Computed values

The reaction O-H* + HfI4 → O-HfI3* + HI at a full inhibitor layer of trimethoxy(propyl)silane (bound by Si(nPr)(OMe)3 + H* → SiC5H13O2* + CH4O; 2.8 per nm²), less one molecule per cell, on OH-terminated amorphous SiO2 (4.1 OH nm⁻²) (1.45 nm² cell, gas at 10 Pa) was studied in transition-state theory on HSE06-D3(BJ)//r2SCAN+rVV10 (remark: not checked against measurements; one patch of a glass that a learned potential made; the slab has a lower form; with estimated vibrations), where its Arrhenius activation energy of the surface reaction starting from the adsorbed state at 250 °C equals 0.46 eV, its log10 of the rate constant from the adsorbed state in s⁻¹ at 250 °C equals 8.7, its base-10 logarithm of the reverse rate coefficient in s⁻¹ at 250 °C equals 8.8, its 250 °C desorption rate constant of the gaseous product, as log10(k/s⁻¹) equals 11.8 and its log10 of the probability of reaction per gas-surface collision at 250 °C equals 0.0.
The reaction [C2H3O2]* + Mo(MeCp)(CO)2(NO) → [C2H3O2]Mo(MeCp)(CO)(NO)* + CO (Mo(MeCp)(CO)2(NO) = dicarbonyl(methylcyclopentadienyl)(nitrosyl)molybdenum) at a full inhibitor layer of acetic acid (bound by AcOH + NH2* → C2H3O2* + NH3; 4.3 per nm²), less one molecule per cell, on amorphous Si3N4 with 4.3×10¹⁴ cm⁻² NH2 and 4.3×10¹⁴ cm⁻² NH (1.16 nm² cell, gas at 10 Pa) was studied in transition-state theory on r2SCAN+rVV10 (remark: not checked against measurements; its edge-sharing tetrahedra may be unusually reactive; one patch of a glass that a learned potential made; the slab has a lower form; with estimated vibrations), where its Arrhenius activation energy of the surface reaction starting from the adsorbed state at 250 °C equals 1.64 eV, its log10 of the prefactor of the reaction from the adsorbed state in s⁻¹ at 250 °C equals 13.0, its log10 of the rate constant from the adsorbed state in s⁻¹ at 250 °C equals -2.8, its base-10 logarithm of the reverse rate coefficient in s⁻¹ at 250 °C equals 8.3, its Arrhenius activation energy for product desorption into the gas phase at 250 °C equals 0.21 eV and its log10 of the pre-exponential factor for product desorption in s⁻¹ at 250 °C equals 13.8.